Calculated properties

HSE gives triclinic MgS2O7 [P-1] a calculated Eg^dir of 7.87 eV.
HSE gives tetragonal Ag2MgGeS4 [I-4] a calculated Eg^dir of 2.45 eV and a calculated band gap with SOC of 2.44 eV.
HSE gives chalcopyrite BeGeP2 a calculated Eg^dir of 1.92 eV.
rev-vdW-DF2 gives bismuthinite (Bi2S3) [Pnma] a calculated Eg^dir of 1.31 eV. In the lab, Bi2S3 (Pnma) shows a smallest direct gap of 1.7 eV (electrodeposited film).